Computed values

- InS (R3m, rhombohedral): HSE06 with spin-orbit coupling where it matters, averaged at 300 K, over all directions HSE06 mean hole effective mass m$_{h}$* 0.55 mₑ